First-principles data

Al2Se5 (aluminum selenide) (space group I4/m, no. 87), +1% (001) biaxial strain, out-of-plane dimension fixed
functional: r2SCAN+D3(BJ)-ATM
static permittivity: 22.3

intermetallic NiCdGa (space group Amm2, no. 38)
functional: HSE12s
remark: doubtful: the k-mesh, or the interpolation on it, may be too coarse
density of states within about 0.2 eV of the Fermi level: 0.303 states/eV per atom